Calculated properties

optB88-vdW run on vanadium(IV) selenide (#187), sheet, 1L nanosheet finished: highest spin magnetic moment among all atomic sites = 1.048 Bohr magnetons
MGGAC run on BaMnAs2O8 (C2/m), (110) surface, 8.9 Å film (remark: not the ground state) finished: highest spin magnetic moment among all atomic sites = 2.532 Bohr magnetons